Simulation summary

## gas-phase ion-pair formation e⁻ + Mg(NH2)(OtBu) → Mg(NH2)⁻ + OtBu⁺ (rearranged) + e⁻
ωB97M-V//ωB97X-D3(BJ) results
remark: not checked against measurements
thermochemical threshold at 0 K: 8.98 eV

## the gas-phase ion-pair formation e⁻ + Mg(OMe) → Mg⁺ + OCH3⁻ + e⁻
ωB97M-V//ωB97X-D3(BJ) results
remark: not checked against measurements
thermochemical threshold at 0 K: 8.45 eV

## ion-pair dissociation of gaseous Al(OH$_{2}$) into Al⁻ and H$_{2}$O⁺ by electron impact
PBE0-D3(BJ)//ωB97X-D3(BJ) results
remark: not checked against measurements; a structure keeps a stray imaginary mode; the neutral has a lower form
thermochemical threshold at 0 K: 12.27 eV

## the gas-phase ion-pair formation e⁻ + SbH2 → SbH⁺ + H⁻ + e⁻
B2GP-PLYP-D3(BJ)//ωB97X-D3(BJ) results
remark: not checked against measurements
thermochemical threshold at 0 K: 10.61 eV

## dissociative electron capture by gaseous Ge(SH)$_{3}$ to form the Ge(SH)$_{2}$⁻ anion and neutral SH
PBE0-D3(BJ)//ωB97X-D3(BJ) results
remark: not checked against measurements
thermochemical threshold at 0 K: 0.49 eV

## gas-phase dissociative ionization e⁻ + AuMe3(PMe3) → AuMe3⁺ + PMe3 + 2 e⁻
PBE0-D3(BJ)//ωB97X-D3(BJ) results
remark: not checked against measurements
thermochemical threshold at 0 K: 9.91 eV

## the gas-phase dissociative electron attachment e⁻ + ZrFCl3 → ZrFCl2 + Cl⁻
PBE0-D3(BJ)//ωB97X-D3(BJ) results
remark: not checked against measurements
thermochemical threshold at 0 K: 1.39 eV

## Cl atom loss on electron ionization of gaseous RuH$_{2}$Cl leaving a rearranged RuH$_{2}$⁺ cation and 2 free electrons
PBE0-D3(BJ)//ωB97X-D3(BJ) results
remark: not checked against measurements; a species has a lower, rearranged form
thermochemical threshold at 0 K: 10.83 eV

## the gas-phase dissociative electron attachment e⁻ + MoH3 → MoH2 + H⁻
r2SCAN-D4//ωB97X-D3(BJ) results
remark: not checked against measurements
thermochemical threshold at 0 K: 1.76 eV

## gas-phase dissociative ionization e⁻ + Pt(acac)2 → Pt(acac)⁺ + acac + 2 e⁻, acac: acetylacetonato
PBE0-D3(BJ)//ωB97X-D3(BJ) results
remark: not checked against measurements
thermochemical threshold at 0 K: 11.77 eV

## the gas-phase ion-pair formation e⁻ + HfCp(OH) → Hf(OH)⁺ + Cp⁻ + e⁻
CCSD(T)//ωB97X-D3(BJ) results
remark: not checked against measurements
thermochemical threshold at 0 K: 8.96 eV

## the gas-phase dissociative ionization e⁻ + ZnMe2(py) → ZnMe2 + pyridine⁺ + 2 e⁻, py: pyridine
r2SCAN-D4//ωB97X-D3(BJ) results
remark: not checked against measurements
thermochemical threshold at 0 K: 9.22 eV

## gas-phase dissociative ionization e⁻ + EtCOOH → C2H5⁺ + HOCO + 2 e⁻, parent molecule: propionic acid
PBE0-D3(BJ)//ωB97X-D3(BJ) results
thermochemical threshold at 0 K: 12.07 eV

## the gas-phase dissociative electron attachment e⁻ + BHEt → BH + C2H5⁻
r2SCAN-D4//ωB97X-D3(BJ) results
remark: not checked against measurements
thermochemical threshold at 0 K: 4.16 eV

## AsN(g) + e⁻ → As⁻(g) + N(g), parent molecule: arsenic mononitride
ωB97M-V//ωB97X-D3(BJ) results
remark: not checked against measurements
thermochemical threshold at 0 K: 3.86 eV

## GaF$_{2}$⁻ formation from gaseous GaF$_{2}$(NH$_{2}$) by electron-induced dipolar dissociation with loss of NH$_{2}$⁺
CCSD(T)//ωB97X-D3(BJ) results
remark: not checked against measurements
thermochemical threshold at 0 K: 12.04 eV

## gas-phase dissociative ionization e⁻ + C2H3F → CHF=CH⁺ (rearranged) + H + 2 e⁻, parent molecule: fluoroethylene
CCSD(T)//ωB97X-D3(BJ) results
thermochemical threshold at 0 K: 13.61 eV

## ion-pair dissociation of gaseous Ga(PH$_{3}$) into Ga⁻ and PH$_{3}$⁺ by electron impact
ωB97M-V//ωB97X-D3(BJ) results
remark: not checked against measurements; an atom's spin-orbit lowering may be too small
thermochemical threshold at 0 K: 9.81 eV

## gas-phase dissociative ionization e⁻ + Sn(OMe)2 → Sn(OMe)⁺ + OCH3 + 2 e⁻
r2SCAN-D4//ωB97X-D3(BJ) results
remark: not checked against measurements
thermochemical threshold at 0 K: 9.84 eV

## polar dissociation of an isolated CFClBr molecule to CFBr⁺ and Cl⁻ by electron impact
r2SCAN-D4//ωB97X-D3(BJ) results
remark: not checked against measurements
thermochemical threshold at 0 K: 8.85 eV

## gas-phase ion-pair formation e⁻ + MgCpBr → MgBr⁺ + Cp⁻ + e⁻
CCSD(T)//ωB97X-D3(BJ) results
remark: not checked against measurements
thermochemical threshold at 0 K: 9.45 eV

## gas-phase dissociative ionization e⁻ + CH2NMe2 → CH3N(CH)CH3⁺ + H + 2 e⁻, parent molecule: dimethylaminomethyl radical
B2GP-PLYP-D3(BJ)//ωB97X-D3(BJ) results
remark: not checked against measurements
thermochemical threshold at 0 K: 10.38 eV

## the gas-phase ion-pair formation e⁻ + AlOCl2 → AlOCl⁺ + Cl⁻ + e⁻
PBE0-D3(BJ)//ωB97X-D3(BJ) results
remark: not checked against measurements
thermochemical threshold at 0 K: 9.66 eV

## gas-phase ion-pair formation e⁻ + VO(OiPr) → VO⁻ + OiPr⁺ (rearranged) + e⁻
r2SCAN-D4//ωB97X-D3(BJ) results
remark: not checked against measurements
thermochemical threshold at 0 K: 8.62 eV